Relaxed structures from a DFT study of As on Se's site at the Se core of the 30° Shockley partial in ZnSe (F-43m)

They can include metastable forms and reference structures, such as a clean host or a free molecule. Learned potentials proposed many of the starting structures, and made any amorphous part.

The defect in the dipole's cell (AsSe287Zn288, charge +1), relaxed in r2SCAN:
576
Lattice="21.4935 -19.6491 0.9503 20.2659 19.6491 -1.1305 0 0 16.0278" pbc="T T T"
Zn 13.33 10.176 -0.453
Zn 27.23 10.251 -0.513
Se 27.227 12.681 -0.467
Se 22.655 6.135 -0.353
Zn 17.979 6.909 -0.355
Zn 24.947 6.975 -0.411
Se 17.979 9.371 -0.384
Se 24.929 9.414 -0.426
Zn 20.293 10.202 -0.377
Se 13.36 12.652 -0.443
Se 20.314 12.658 -0.353
Zn 15.691 13.455 -0.367
Zn 22.628 13.496 -0.38
Zn 22.718 3.691 -0.272
Se 22.671 15.948 -0.309
Zn 18.081 16.754 -0.271
Se 25.252 -0.417 -0.069
Zn 20.654 0.411 -0.077
Zn 27.495 0.469 -0.092
Se 18.392 -0.434 -0.046
Se 23.126 -3.678 0.102
Zn 18.481 -2.881 0.116
Zn 25.431 -2.874 0.121
Zn 13.613 0.315 0.115
Se 16.205 -3.728 0.198
Se 30.209 -3.621 0.229
Zn 16.239 -6.163 0.265
Zn 30.189 -6.123 0.314
Se 13.955 -7.04 0.379
Zn 11.61 -2.951 0.534
Zn 9.28 -6.175 0.564
Zn 32.562 -2.916 0.572
Se 9.28 -3.756 0.651
Se 37.239 -3.728 0.659
Zn 4.72 -2.853 0.767
Se 39.698 -0.433 0.799
Se 4.802 -0.396 0.88
Se 32.774 -0.421 0.857
Zn 2.526 0.436 0.945
Zn 9.384 0.411 0.864
Zn 37.418 0.407 0.855
As 11.541 -0.597 1.052
Se 37.579 2.855 1.061
Zn 5.071 3.71 1.147
Se 9.748 2.859 1.223
Zn 33.08 3.787 1.206
Se 33.062 6.201 1.279
Zn 7.484 6.952 1.312
Zn 30.747 0.668 1.406
Se 30.751 3.032 1.453
Zn 12.142 3.55 1.495
Se 12.151 6.047 1.495
Zn 28.405 7.025 1.464
Se 28.4 9.448 1.479
Zn 26.086 13.512 1.547
Se 26.124 6.162 1.589
Zn 14.473 6.876 1.588
Zn 21.48 6.947 1.649
Se 14.489 9.353 1.558
Se 21.462 9.397 1.625
Zn 16.81 10.175 1.615
Zn 23.768 10.231 1.585
Se 16.841 12.641 1.636
Se 23.776 12.677 1.615
Se 16.949 2.835 1.696
Se 23.896 2.863 1.741
Zn 19.244 3.669 1.731
Zn 26.157 3.728 1.662
Se 19.176 6.121 1.655
Zn 19.162 13.47 1.655
Se 19.214 15.929 1.727
Zn 21.536 16.776 1.706
Se 28.711 -0.404 1.938
Zn 17.267 0.401 1.949
Zn 24.081 0.421 1.923
Se 15.043 -0.486 2.018
Se 21.809 -0.417 1.951
Se 24.225 -16.761 2.088
Zn 19.633 -15.947 2.129
Se 19.653 -3.691 2.13
Se 26.641 -3.663 2.147
Zn 21.946 -2.867 2.099
Se 19.696 -13.498 2.211
Se 26.639 -13.479 2.186
Zn 22.016 -12.667 2.177
Se 22.038 -10.212 2.212
Zn 24.356 -9.397 2.212
Se 24.354 -6.935 2.192
Zn 19.702 -6.139 2.202
Zn 26.672 -6.136 2.227
Zn 15.062 -2.924 2.215
Zn 28.965 -2.89 2.189
Zn 15.126 -12.67 2.306
Se 29.007 -10.222 2.277
Zn 17.42 -9.408 2.269
Se 17.401 -6.968 2.269
Se 31.356 -6.949 2.337
Se 15.113 -10.244 2.359
Zn 31.337 -9.437 2.377
Zn 12.798 -6.307 2.408
Se 12.837 -3.908 2.408
Zn 10.454 -9.414 2.498
Se 10.449 -6.99 2.549
Zn 33.695 -6.184 2.506
Se 33.741 -3.703 2.578
Zn 8.155 -2.873 2.655
Zn 36.096 -2.91 2.667
Se 5.84 -3.696 2.755
Se 8.134 -0.42 2.804
Se 36.242 -0.442 2.847
Zn 40.851 0.416 2.817
Se 1.375 -0.413 2.943
Zn 5.9 0.457 2.916
Zn 33.998 0.457 2.883
Zn 36.476 3.705 3.081
Se 6.222 2.895 3.153
Se 34.149 2.883 3.189
Zn 8.6 3.657 3.228
Se 8.641 6.126 3.325
Zn 31.906 7.014 3.302
Se 11.003 9.372 3.444
Zn 29.552 3.826 3.474
Se 29.584 6.233 3.455
Zn 10.987 6.886 3.479
Zn 27.239 10.266 3.494
Se 27.247 12.7 3.534
Se 11.609 -0.607 3.584
Se 13.427 2.782 3.557
Se 15.675 6.094 3.605
Zn 24.951 6.982 3.597
Se 17.982 9.376 3.623
Se 24.938 9.422 3.581
Zn 13.329 10.174 3.553
Zn 20.296 10.204 3.631
Se 13.359 12.65 3.564
Zn 15.69 13.454 3.641
Zn 22.628 13.495 3.627
Se 27.331 2.893 3.672
Zn 15.734 3.632 3.671
Zn 22.72 3.693 3.736
Se 22.659 6.139 3.655
Zn 17.989 6.917 3.651
Se 20.314 12.659 3.655
Se 22.668 15.946 3.698
Zn 18.081 16.753 3.74
Se 20.436 2.857 3.753
Se 25.253 -0.415 3.949
Zn 13.829 0.361 3.942
Zn 20.648 0.415 3.948
Zn 27.497 0.47 3.92
Se 18.38 -0.425 3.988
Se 20.757 -16.78 4.125
Zn 23.082 -15.938 4.097
Se 23.127 -3.676 4.118
Zn 18.489 -2.872 4.132
Zn 25.433 -2.872 4.133
Se 23.161 -13.483 4.177
Zn 18.561 -12.671 4.227
Zn 25.487 -12.665 4.19
Se 25.521 -10.201 4.219
Zn 20.88 -9.4 4.221
Se 20.867 -6.947 4.21
Se 27.862 -6.924 4.243
Zn 23.176 -6.134 4.192
Se 16.21 -3.719 4.231
Se 30.209 -3.621 4.236
Se 16.245 -13.504 4.302
Se 18.568 -10.224 4.271
Zn 27.848 -9.401 4.272
Zn 16.239 -6.158 4.281
Zn 30.189 -6.124 4.321
Zn 11.642 -2.989 4.322
Zn 13.959 -9.452 4.385
Se 13.955 -7.031 4.42
Se 11.626 -10.212 4.487
Zn 9.299 -6.139 4.564
Se 9.308 -3.703 4.629
Zn 32.562 -2.917 4.579
Se 37.238 -3.729 4.668
Zn 9.473 0.365 4.722
Zn 4.717 -2.858 4.774
Se 39.699 -0.434 4.816
Se 4.779 -0.403 4.902
Se 32.774 -0.42 4.865
Zn 37.419 0.406 4.867
Zn 2.51 0.438 4.965
Se 37.58 2.853 5.072
Se 9.824 2.783 5.209
Zn 5.072 3.711 5.157
Zn 33.081 3.793 5.215
Se 33.063 6.208 5.29
Zn 7.485 6.951 5.321
Zn 30.749 0.672 5.415
Se 30.752 3.037 5.462
Zn 12.197 3.546 5.516
Se 12.16 6.042 5.498
Zn 28.407 7.036 5.471
Se 28.406 9.461 5.486
Zn 26.097 13.524 5.55
Se 26.126 6.167 5.597
Zn 14.479 6.88 5.596
Se 14.491 9.355 5.565
Se 21.467 9.399 5.631
Zn 16.812 10.177 5.623
Zn 23.773 10.236 5.591
Se 16.843 12.643 5.644
Se 23.787 12.683 5.619
Se 16.941 2.843 5.708
Zn 19.241 3.666 5.74
Zn 26.156 3.731 5.67
Se 19.177 6.12 5.662
Zn 21.481 6.948 5.656
Zn 19.165 13.471 5.664
Se 19.22 15.93 5.736
Zn 21.544 16.775 5.717
Se 23.893 2.865 5.751
Se 28.714 -0.402 5.948
Zn 17.154 0.396 5.944
Zn 24.072 0.423 5.937
Se 14.878 -0.432 6.015
Se 21.797 -0.415 5.972
Se 24.224 -16.759 6.095
Zn 19.633 -15.948 6.14
Zn 21.94 -2.866 6.113
Se 19.698 -13.499 6.221
Se 26.638 -13.479 6.194
Zn 22.017 -12.668 6.188
Se 22.04 -10.213 6.222
Zn 24.357 -9.397 6.221
Se 24.357 -6.935 6.201
Zn 19.697 -6.133 6.215
Zn 26.673 -6.135 6.235
Se 19.644 -3.683 6.152
Se 26.644 -3.662 6.156
Zn 15.002 -2.879 6.199
Zn 28.967 -2.889 6.197
Zn 15.124 -12.656 6.322
Se 29.008 -10.225 6.283
Zn 17.418 -9.397 6.284
Se 17.394 -6.955 6.291
Se 31.357 -6.95 6.343
Se 15.11 -10.227 6.387
Zn 31.338 -9.439 6.382
Zn 12.771 -6.161 6.394
Se 12.733 -3.739 6.372
Zn 10.459 -9.386 6.501
Zn 33.695 -6.186 6.513
Se 10.452 -6.958 6.551
Se 33.741 -3.704 6.585
Zn 36.095 -2.911 6.675
Zn 8.183 -2.832 6.661
Se 8.261 -0.391 6.747
Se 5.867 -3.683 6.75
Zn 40.86 0.414 6.834
Se 36.24 -0.443 6.856
Zn 5.997 0.434 6.872
Zn 33.998 0.459 6.89
Se 1.386 -0.414 6.969
Se 6.247 2.884 7.144
Zn 36.476 3.707 7.089
Se 34.15 2.885 7.196
Zn 8.627 3.619 7.208
Se 8.652 6.102 7.314
Zn 31.908 7.034 7.308
Se 11.004 9.371 7.448
Zn 29.552 3.835 7.48
Se 29.587 6.243 7.461
Zn 10.99 6.885 7.48
Zn 27.236 10.266 7.502
Se 27.24 12.699 7.542
Se 13.424 2.808 7.586
Se 15.678 6.103 7.615
Zn 24.948 6.98 7.604
Se 17.987 9.38 7.63
Se 24.936 9.421 7.588
Zn 13.33 10.174 7.56
Zn 20.301 10.209 7.637
Se 13.36 12.65 7.571
Zn 15.691 13.454 7.648
Zn 22.64 13.502 7.633
Se 27.332 2.897 7.678
Zn 15.729 3.642 7.687
Zn 22.71 3.688 7.744
Se 22.656 6.135 7.663
Zn 17.993 6.921 7.658
Se 20.324 12.664 7.661
Se 22.693 15.953 7.703
Zn 18.084 16.752 7.748
Se 11.502 -0.55 7.779
Se 20.423 2.854 7.764
Zn 20.587 0.407 7.948
Zn 27.496 0.473 7.926
Se 18.298 -0.415 7.987
Se 25.253 -0.415 7.955
Zn 13.666 0.371 8.027
Se 20.763 -16.782 8.133
Zn 23.088 -15.941 8.107
Se 23.127 -3.677 8.127
Zn 18.444 -2.862 8.138
Zn 25.432 -2.872 8.141
Se 23.164 -13.486 8.185
Zn 18.563 -12.668 8.235
Zn 25.489 -12.666 8.199
Se 25.524 -10.203 8.226
Zn 20.883 -9.399 8.229
Se 20.868 -6.947 8.217
Se 27.864 -6.924 8.248
Zn 23.177 -6.134 8.2
Se 16.148 -3.677 8.23
Se 30.211 -3.622 8.243
Se 16.248 -13.502 8.309
Se 18.571 -10.222 8.278
Zn 27.849 -9.4 8.276
Zn 16.212 -6.121 8.287
Zn 30.191 -6.125 8.327
Zn 13.939 -9.376 8.387
Se 13.907 -6.94 8.418
Zn 11.579 -2.844 8.41
Se 11.623 -10.189 8.492
Zn 9.289 -6.138 8.571
Se 9.286 -3.711 8.641
Zn 32.563 -2.917 8.586
Se 37.24 -3.728 8.675
Zn 4.748 -2.85 8.776
Se 39.699 -0.435 8.825
Zn 9.566 0.391 8.809
Se 4.867 -0.394 8.894
Se 32.773 -0.42 8.871
Zn 37.419 0.405 8.874
Zn 2.577 0.43 8.968
Se 37.583 2.851 9.077
Se 9.802 2.834 9.238
Zn 5.093 3.7 9.152
Zn 33.082 3.798 9.219
Se 33.063 6.214 9.292
Zn 7.493 6.946 9.306
Zn 30.75 0.675 9.419
Se 30.753 3.039 9.466
Zn 12.169 3.575 9.526
Se 12.158 6.065 9.509
Zn 28.406 7.039 9.478
Se 28.406 9.465 9.494
Se 26.125 6.167 9.604
Zn 14.482 6.885 9.607
Se 14.494 9.36 9.573
Se 21.466 9.398 9.639
Zn 16.815 10.18 9.63
Zn 23.773 10.238 9.599
Se 23.789 12.685 9.628
Zn 26.101 13.528 9.562
Se 16.927 2.842 9.723
Zn 26.153 3.731 9.676
Se 19.173 6.118 9.671
Zn 21.477 6.947 9.664
Se 16.847 12.645 9.651
Zn 19.169 13.473 9.669
Se 19.229 15.932 9.741
Zn 21.555 16.776 9.719
Se 23.89 2.863 9.756
Zn 19.229 3.663 9.754
Zn 24.057 0.42 9.934
Se 21.778 -0.417 9.959
Se 28.716 -0.402 9.952
Zn 17.1 0.396 9.982
Se 24.244 -16.764 10.097
Zn 19.637 -15.95 10.146
Se 19.626 -3.681 10.144
Zn 21.926 -2.867 10.113
Se 14.81 -0.418 10.077
Se 19.701 -13.501 10.226
Se 26.647 -13.487 10.196
Zn 22.019 -12.669 10.194
Se 22.044 -10.215 10.227
Zn 24.36 -9.398 10.228
Se 24.359 -6.937 10.206
Zn 19.689 -6.13 10.215
Zn 26.676 -6.136 10.241
Se 26.646 -3.663 10.161
Zn 14.967 -2.861 10.236
Zn 28.969 -2.889 10.203
Zn 15.12 -12.64 10.318
Se 29.01 -10.227 10.283
Zn 17.414 -9.387 10.283
Se 31.358 -6.951 10.349
Se 17.383 -6.944 10.282
Se 15.103 -10.207 10.37
Zn 31.34 -9.439 10.387
Zn 12.739 -6.095 10.432
Se 12.673 -3.657 10.449
Zn 10.458 -9.377 10.511
Zn 33.696 -6.185 10.52
Se 10.441 -6.948 10.565
Se 33.742 -3.704 10.591
Zn 8.201 -2.856 10.682
Zn 36.095 -2.911 10.681
Se 5.875 -3.677 10.767
Se 8.349 -0.403 10.791
Zn 40.876 0.413 10.832
Se 36.238 -0.443 10.862
Zn 6.061 0.432 10.897
Zn 33.996 0.459 10.895
Se 1.407 -0.413 10.957
Zn 36.476 3.708 11.089
Se 6.25 2.886 11.154
Se 34.149 2.885 11.199
Zn 8.609 3.673 11.221
Se 8.646 6.141 11.322
Zn 31.907 7.029 11.313
Zn 29.551 3.831 11.485
Se 29.586 6.24 11.466
Zn 10.991 6.897 11.495
Se 11.005 9.382 11.458
Zn 27.235 10.265 11.51
Se 13.383 2.786 11.59
Se 15.668 6.088 11.625
Zn 24.947 6.979 11.611
Se 17.982 9.374 11.637
Se 24.934 9.42 11.596
Zn 13.332 10.178 11.569
Zn 20.296 10.205 11.643
Se 13.361 12.653 11.578
Se 27.238 12.699 11.556
Zn 22.636 13.501 11.64
Se 27.331 2.895 11.683
Zn 15.698 3.62 11.701
Se 22.654 6.134 11.669
Zn 17.982 6.912 11.667
Se 20.321 12.661 11.668
Zn 15.693 13.456 11.654
Se 22.69 15.953 11.711
Se 20.423 2.852 11.77
Zn 22.71 3.688 11.751
Zn 18.085 16.753 11.75
Se 25.252 -0.417 11.949
Zn 20.592 0.405 11.946
Zn 27.494 0.471 11.927
Se 18.308 -0.42 11.985
Se 20.77 -16.782 12.138
Zn 23.098 -15.944 12.107
Se 23.125 -3.679 12.122
Zn 18.438 -2.867 12.14
Zn 25.431 -2.874 12.142
Zn 13.596 0.35 12.086
Se 23.168 -13.488 12.19
Zn 18.563 -12.67 12.236
Zn 25.495 -12.67 12.2
Se 25.526 -10.206 12.232
Zn 20.882 -9.4 12.23
Se 20.867 -6.948 12.213
Zn 23.176 -6.136 12.201
Se 16.145 -3.684 12.237
Se 30.21 -3.622 12.249
Se 16.247 -13.502 12.301
Se 18.57 -10.224 12.272
Zn 27.852 -9.403 12.279
Se 27.865 -6.926 12.254
Zn 16.211 -6.125 12.289
Zn 30.191 -6.125 12.334
Zn 13.94 -9.386 12.38
Se 13.91 -6.953 12.407
Se 11.623 -10.196 12.495
Zn 11.58 -2.852 12.537
Zn 9.289 -6.141 12.593
Zn 32.563 -2.917 12.593
Se 9.286 -3.713 12.676
Se 37.242 -3.727 12.68
Zn 4.745 -2.848 12.789
Se 39.701 -0.433 12.821
Zn 9.47 0.42 12.842
Se 4.869 -0.391 12.891
Se 32.773 -0.42 12.877
Zn 37.421 0.407 12.876
Zn 2.577 0.43 12.964
Se 11.621 -0.532 13.101
Se 37.582 2.854 13.08
Se 9.759 2.863 13.243
Zn 5.086 3.701 13.161
Zn 33.08 3.791 13.225
Se 33.062 6.206 13.296
Zn 7.486 6.96 13.321
Zn 30.747 0.67 13.425
Se 30.751 3.035 13.472
Zn 12.143 3.557 13.538
Se 12.151 6.055 13.518
Zn 28.405 7.03 13.484
Se 28.402 9.454 13.5
Se 26.124 6.163 13.609
Zn 14.474 6.879 13.615
Se 14.491 9.355 13.58
Se 21.462 9.397 13.646
Zn 16.811 10.176 13.637
Zn 23.769 10.235 13.605
Se 23.782 12.682 13.636
Zn 26.093 13.525 13.572
Se 16.931 2.832 13.726
Zn 26.155 3.729 13.681
Se 19.171 6.116 13.677
Zn 21.475 6.946 13.67
Se 16.844 12.642 13.657
Zn 19.165 13.471 13.675
Se 19.221 15.93 13.746
Zn 21.545 16.777 13.723
Se 23.894 2.862 13.761
Zn 19.228 3.663 13.758
Zn 24.072 0.42 13.934
Se 21.799 -0.419 13.951
Se 28.711 -0.404 13.956
Zn 17.155 0.383 14.004
Se 24.24 -16.764 14.106
Zn 19.638 -15.949 14.149
Se 19.641 -3.689 14.136
Zn 21.935 -2.87 14.112
Se 14.896 -0.43 14.132
Se 19.699 -13.499 14.229
Se 26.645 -13.485 14.203
Zn 22.019 -12.669 14.197
Se 22.041 -10.214 14.231
Zn 24.359 -9.399 14.232
Se 24.356 -6.937 14.211
Zn 19.695 -6.137 14.215
Zn 26.674 -6.138 14.246
Se 26.643 -3.665 14.166
Zn 28.966 -2.891 14.209
Zn 15.123 -12.66 14.316
Se 29.008 -10.217 14.294
Zn 17.418 -9.402 14.282
Se 17.393 -6.962 14.273
Zn 14.986 -2.865 14.264
Se 15.109 -10.231 14.357
Zn 31.339 -9.434 14.397
Se 31.358 -6.947 14.358
Zn 10.457 -9.399 14.518
Zn 12.77 -6.179 14.455
Zn 33.696 -6.183 14.527
Se 12.732 -3.77 14.509
Se 10.448 -6.974 14.574
Se 33.742 -3.702 14.598
Zn 36.096 -2.909 14.687
Zn 8.188 -2.845 14.71
Se 5.863 -3.68 14.782
Se 8.26 -0.393 14.843
Zn 40.865 0.415 14.832
Se 36.241 -0.442 14.866
Zn 5.994 0.437 14.933
Zn 33.996 0.457 14.901
Se 1.394 -0.412 14.951
Zn 36.476 3.705 15.096
Se 6.226 2.89 15.171
Se 34.149 2.883 15.206
Zn 8.584 3.679 15.237
Se 8.638 6.146 15.336
Zn 31.905 7.012 15.321
Zn 29.551 3.824 15.493
Se 29.583 6.232 15.474
Zn 10.986 6.894 15.501
Se 11.003 9.379 15.466
Se 13.384 2.762 15.589
Se 15.666 6.08 15.63
Se 27.33 2.892 15.69
Zn 15.695 3.609 15.696
Se 20.435 2.854 15.772
Se 20.764 -16.781 16.145
Zn 23.091 -15.941 16.114
Se 23.164 -13.485 16.196
Zn 18.561 -12.672 16.242
Zn 25.492 -12.668 16.207
Se 25.523 -10.204 16.239
Zn 20.88 -9.401 16.237
Se 20.866 -6.948 16.221
Zn 23.175 -6.135 16.208
Se 16.245 -13.505 16.31
Se 18.568 -10.225 16.281
Zn 27.849 -9.401 16.292
Se 27.863 -6.924 16.264
Zn 13.958 -9.459 16.384
Se 11.624 -10.215 16.504
